A surface Ru atom (bonded to 9 Ru, and to O of the adsorbate; 0.1 Å above the adsorbate-free surface's top heavy atom) beside intact adsorbed N2O on clean Ru(0001) (coverage 0.99 × 10¹⁴ cm⁻²) was studied in RPBE ΔSCF on r2SCAN+rVV10 geometries (remark: at best metastable, as a reacted form is lower), where its Ru 3d5/2 core-level binding energy relative to EF (calibrated against one experimental peak) equals 279.84 eV and its ΔBE(Ru 3d5/2) vs. the substrate peak equals -0.15 eV.
A surface Ru atom (bonded to 6 Al and 4 Ru, and to Al of the adsorbate; level with the adsorbate-free surface's top heavy atom) beside reacted AlMe2Cl (split into C2H6Al (on Ru) and Cl (on Al and Ru)) on pristine RuAl(110) (coverage 1.00 × 10¹⁴ cm⁻²) was studied in PBEsol ΔSCF on r2SCAN+rVV10 geometries (remark: its lab check passed, but had no case like this; its calibration, in a metal, may not carry over; other products may be lower), where its Ru 3d5/2 core-level binding energy relative to EF (calibrated against one experimental peak) equals 278.65 eV.
Within RPBE ΔSCF on r2SCAN+rVV10 geometries, a Ru atom (bonded to 6 C, and to 2 O and Mo of the surface) of intact adsorbed (benzene)(1,3-cyclohexadiene)ruthenium on 0.5 ML O(3-fold hollow)/Mo(110)-(2×1) (coverage 0.89 × 10¹⁴ cm⁻²) (remark: its lab check passed, but had no case like this; partly dissociated, with a bond stretched by over 18%; its calibration, in a metal, may not carry over; at best metastable, as a reacted form is lower; less sure for a transition metal in a compound) is found to have a Ru 3d5/2 core-level binding energy relative to EF (calibrated against one experimental peak) of 279.83 eV.